ferroelectric lithium niobate in R3c, P_Nb center / r²SCAN / phosphorus Bader net charge at a total defect charge of +4: 3.88 e / phosphorus Bader net charge at a total defect charge of +2: 3.87 e / phosphorus Bader net charge at a total defect charge of 0: 3.86 e
zinc-blende aluminum arsenide in F-43m, P_i center / r²SCAN (remark: the guest may have taken a host atom's site; this charge state isn't settled) / phosphorus Bader net charge at a total defect charge of +2: -1.51 e
wurtzite InN in P63mc, interstitial P / r²SCAN (remark: the guest may have taken a host atom's site) / phosphorus Bader net charge at a total defect charge of +5: 3.36 e
B20 ruthenium monosilicide, P_Si center / r²SCAN / phosphorus Bader net charge at a total defect charge of +1: -0.16 e
alpha-Si3N4 in P31c, P on N's site, on the 6c site with 3 Si neighbours at a mean 1.73 Å / r²SCAN (remark: may be far off, from a poor partition) / phosphorus Bader net charge at a total defect charge of +2: -0.83 e / phosphorus Bader net charge at a total defect charge of +1: -1.60 e / phosphorus Bader net charge at a total defect charge of 0: -2.08 e / phosphorus Bader net charge at a total defect charge of -2: -2.04 e
t-zirconia, P_O center / r²SCAN / phosphorus Bader net charge at a total defect charge of +7: 3.78 e / phosphorus Bader net charge at a total defect charge of +1: -0.19 e / phosphorus Bader net charge at a total defect charge of -1: -1.35 e
MgO in Fm-3m, interstitial P / r²SCAN (remark: the guest may have taken a host atom's site; this charge state isn't settled) / phosphorus Bader net charge at a total defect charge of -3: -2.36 e
hafnium oxide (HfO2) in Pca21, P_i center / r²SCAN / phosphorus Bader net charge at a total defect charge of +5: 3.80 e / phosphorus Bader net charge at a total defect charge of +3: 2.48 e / phosphorus Bader net charge at a total defect charge of +1: 1.08 e / phosphorus Bader net charge at a total defect charge of -1: -0.22 e / phosphorus Bader net charge at a total defect charge of -3: -1.35 e
silicon carbodiimide nitride (Si2CN4) in Aea2, P_C center / r²SCAN / phosphorus Bader net charge at a total defect charge of +1: 3.34 e / phosphorus Bader net charge at a total defect charge of -1: 1.99 e
hydrogen-covered (000-1) surface of 4H-SiC, neutral P atom on C's site, A_cell = 0.98 nm² / r2SCAN+rVV10 (remark: charges from the smooth valence density) / Bader charge of the P atom (in the top atomic layer): -1.26 e / Bader charge of the P atom (in the top atomic layer, without that site's H): -1.73 e
B-tantalum pentoxide, P_Ta center / r²SCAN / phosphorus Bader net charge at a total defect charge of 0: 3.90 e / phosphorus Bader net charge at a total defect charge of -2: 2.44 e
HZO (HfZrO4) in P21, P_Hf center, alloy with an ordered atomic arrangement / r²SCAN / phosphorus Bader net charge at a total defect charge of +1: 3.82 e / phosphorus Bader net charge at a total defect charge of -1: 2.31 e
α-beryllium oxide, P_i center / r²SCAN (remark: this charge state isn't settled) / phosphorus Bader net charge at a total defect charge of +5: 3.90 e / phosphorus Bader net charge at a total defect charge of +1: 0.68 e / phosphorus Bader net charge at a total defect charge of 0: -0.04 e / phosphorus Bader net charge at a total defect charge of -1: -0.78 e
AlN(11-20) (clean surface), neutral P atom on N's site, A_cell = 1.07 nm² / r2SCAN+rVV10 (remark: charges from the smooth valence density) / Bader charge of the P atom (in the top atomic layer): -2.10 e / Bader charge of the P atom (in the second atomic layer): -2.24 e / Bader charge of the P atom (in the third atomic layer): -2.28 e / Bader charge of the P atom (in the fourth atomic layer): -2.27 e / Bader charge of the P atom (in the fifth atomic layer): -2.27 e
boron nitride (BN) in F-43m, P_B center / r²SCAN / phosphorus Bader net charge at a total defect charge of +2: 3.70 e / phosphorus Bader net charge at a total defect charge of +1: 3.09 e / phosphorus Bader net charge at a total defect charge of 0: 2.52 e
α-germanium selenide in Pnma, P_Ge center / r2SCAN+rVV10 / phosphorus Bader net charge at a total defect charge of +1: 0.40 e / phosphorus Bader net charge at a total defect charge of -1: 0.04 e